Calculated properties

cubic MgHfIrTl in F-43m, no. 216; PET-OMAD-S (machine-learned potential) (remark: without LO-TO splitting); highest phonon wavenumber at q = 0 (without LO–TO splitting): 271 cm-1
trigonal Li4Se3S in P3m1, no. 156, shear strain of +1.8% between the [0001] and [11-20] directions; DFT (r2SCAN) (remark: without LO-TO splitting); highest phonon wavenumber at q = 0 (without LO–TO splitting): 358 cm-1
Ga2Si2O7 in Fd-3m, on the lattice of In2Si2O7; DFT (r2SCAN) (remark: without LO-TO splitting); highest phonon wavenumber at q = 0 (without LO–TO splitting): 833 cm-1
Y2VSbO8 in I-4m2; PET-OMAD-S (machine-learned potential) (remark: without LO-TO splitting); highest phonon wavenumber at q = 0 (without LO–TO splitting): 865 cm-1
FeCd2Ag in P4/mmm, +2% biaxial strain in the (001) plane; DFT (r2SCAN) (remark: doubtful: the differences between the cells may be largely numerical noise or rounding; without LO-TO splitting); highest phonon wavenumber at q = 0 (without LO–TO splitting): 193 cm-1
triclinic Cs2Nb2TeSSe4 in P1, no. 1; DFT (r2SCAN) (remark: without LO-TO splitting); highest phonon wavenumber at q = 0 (without LO–TO splitting): 413 cm-1
rhombohedral NiCoO2 in R-3m, no. 166; DFT (r2SCAN) (remark: doubtful: a missing or small moment may come from starting with too little spin, or none; without LO-TO splitting); highest phonon wavenumber at q = 0 (without LO–TO splitting): 754 cm-1
Li2BaGeSe2S2 in Fmm2; DFT-PBEsol (remark: without LO-TO splitting); highest phonon wavenumber at q = 0 (without LO–TO splitting): 380 cm-1
cubic CsCdCl3 in Pm-3m, no. 221, +4.5% biaxial (001) strain at constant perpendicular cell length; BLYP (remark: without LO-TO splitting); highest phonon wavenumber at q = 0 (without LO–TO splitting): 181 cm-1
tetragonal Ba2IrO4 in I4/mmm, no. 139, shear strain of +1.2% between the [100] and [001] directions; hybrid DFT (HSE06) (remark: without LO-TO splitting); highest phonon wavenumber at q = 0 (without LO–TO splitting): 585 cm-1
tetragonal Cs2AlBr5 in P4/mmm, no. 123; PBEsol+D3(BJ) (remark: without LO-TO splitting); highest phonon wavenumber at q = 0 (without LO–TO splitting): 317 cm-1
tetragonal BaCu2O2 in I41/amd, no. 141, shear strain of +3% between the [100] and [001] directions; DFT-PBEsol (remark: without LO-TO splitting); highest phonon wavenumber at q = 0 (without LO–TO splitting): 611 cm-1
hcp Ir, under biaxial strain of +2.4% in the (11-20) plane; DFT (r2SCAN) (remark: without LO-TO splitting); highest phonon wavenumber at q = 0 (without LO–TO splitting): 169 cm-1
HgCd4Se2Te3 in R3m; DFT-PBEsol (remark: without LO-TO splitting); highest phonon wavenumber at q = 0 (without LO–TO splitting): 179 cm-1
orthorhombic TiGaSi in Cmcm, no. 63, under an applied pressure of 12 GPa; hybrid DFT (HSE06) (remark: without LO-TO splitting); highest phonon wavenumber at q = 0 (without LO–TO splitting): 447 cm-1
tetragonal ZnInAlTe4 in I-4, no. 82; PET-MAD-S 1.6 (machine-learned potential) (remark: without LO-TO splitting); highest phonon wavenumber at q = 0 (without LO–TO splitting): 308 cm-1
trigonal Al3PAs2 in P3m1, no. 156, +2% [1-100] uniaxial strain; DFT-PBEsol (remark: without LO-TO splitting); highest phonon wavenumber at q = 0 (without LO–TO splitting): 424 cm-1
AlAsSiSe in P3m1, +2% uniaxial strain along [11-20]; rVV10 (remark: without LO-TO splitting); highest phonon wavenumber at q = 0 (without LO–TO splitting): 474 cm-1
Ta4W in R-3m, -3% uniaxial strain along [11-20]; DFT (r2SCAN) (remark: without LO-TO splitting); highest phonon wavenumber at q = 0 (without LO–TO splitting): 179 cm-1
trigonal Al3AsSb2 in P3m1, no. 156; PET-MAD-S 1.6 (machine-learned potential) (remark: without LO-TO splitting); highest phonon wavenumber at q = 0 (without LO–TO splitting): 356 cm-1
hexagonal KLuO2 in P63/mmc, no. 194, shear strain of +6.75% between the [1-100] and [11-20] directions; DFT (r2SCAN) (remark: without LO-TO splitting); highest phonon wavenumber at q = 0 (without LO–TO splitting): 514 cm-1
orthorhombic SnHfO4 in Pmmm, no. 47; DFT (r2SCAN) (remark: without LO-TO splitting); highest phonon wavenumber at q = 0 (without LO–TO splitting): 801 cm-1
hexagonal YIr in P63/mmc, no. 194; HSE03 (remark: doubtful: it relaxed to a cell whose proportions differ from the given one's by over 8%; without LO-TO splitting); highest phonon wavenumber at q = 0 (without LO–TO splitting): 195 cm-1
tetragonal LaHfCu2 in P4/mmm, no. 123; DFT-PBEsol (remark: without LO-TO splitting); highest phonon wavenumber at q = 0 (without LO–TO splitting): 158 cm-1
tetragonal Y3RhZn2 in P4/mmm, no. 123; DFT (r2SCAN) (remark: without LO-TO splitting); highest phonon wavenumber at q = 0 (without LO–TO splitting): 188 cm-1
L12 Ni3Ga; AM05 (remark: without LO-TO splitting); highest phonon wavenumber at q = 0 (without LO–TO splitting): 289 cm-1
trigonal Au2ZnGa2 in P-3m1, no. 164, lattice parameters set to Pt2ZnGa2 values; DFT (r2SCAN) (remark: without LO-TO splitting); highest phonon wavenumber at q = 0 (without LO–TO splitting): 230 cm-1
RbGeSbBr6 in P312, +2% uniaxial strain along [0001], other dimensions held; DFT (r2SCAN) (remark: without LO-TO splitting); highest phonon wavenumber at q = 0 (without LO–TO splitting): 186 cm-1
trigonal In2B4P3Sb3 in P3m1, no. 156; PET-OMAD-S (machine-learned potential) (remark: without LO-TO splitting); highest phonon wavenumber at q = 0 (without LO–TO splitting): 721 cm-1
tetragonal Cu3WAs2 in P-4m2, no. 115; DFT-PBEsol (remark: without LO-TO splitting); highest phonon wavenumber at q = 0 (without LO–TO splitting): 253 cm-1
hexagonal CuSn in P6/mmm, no. 191; hybrid DFT (HSE06) (remark: without LO-TO splitting); highest phonon wavenumber at q = 0 (without LO–TO splitting): 191 cm-1
monoclinic Sr2Sc3InO8 in Cm, no. 8, +2.25% biaxial (100) strain at constant perpendicular cell length; DFT-PBEsol (remark: without LO-TO splitting); highest phonon wavenumber at q = 0 (without LO–TO splitting): 605 cm-1